DFT results

Al8Te4Se3S (space group P3m1) by r2SCAN+D3(BJ) → density 3.756 g/cc, average nearest-neighbour interatomic distance 2.529 Å, lattice parameter a 3.890 Å, lattice parameter c 33.57 Å, average of the 4 shortest interatomic distances from the Al site 2.549 Å